Calculated properties

Compound  Case  Method  Remark  Result
α-cristobalite SiO2(101) with 4.9 F per nm²  ligand transfer F* + ZrCl4 → Cl* + ZrFCl3, which hands Cl to a top Si atom (originally bonded to 3 O and 1 F), 1.63 nm² cell  r2SCAN+rVV10  this method missed its lab check on barriers; a higher saddle may lie on the way  activation barrier (from the adsorbed state) 0.98 eV; transition-state energy (relative to the separated reactants) 0.50 eV; reverse barrier (from the adsorbed products) 0.68 eV; overall barrier (largest rise from any state to a later one, desorption included) 0.98 eV
H/Ge(100)-(2×1) with H-Ge-Ge-H dimers  etch step (*Ge)Ge(OH)3 + HF(g) → *GeH + GeF(OH)3(g) (HF breaking the last Ge-Ge back bond; once the site has reacted with 2 H2O), 1.28 nm² cell  HSE06-D3(BJ)//r2SCAN+rVV10 with a ωB97M-V cluster correction  r2SCAN+rVV10 missed its lab check on barriers  activation barrier (from the adsorbed state) 2.12 eV; transition-state energy (relative to the separated reactants) 1.61 eV
NH2/NH-terminated β-Si3N4(0001) (6.0 NH2/nm², 6.0 NH/nm²)  etch step (*N)2(*NH)SiBr + HF(g) → (*N)2SiBrF···*NH2 (HF adding across the Si-N back bond (to *NH)), 1.50 nm² cell  HSE06-D3(BJ)//r2SCAN+rVV10  r2SCAN+rVV10 missed its lab check on barriers; a higher saddle may lie on the way  activation barrier (from the adsorbed state) 1.70 eV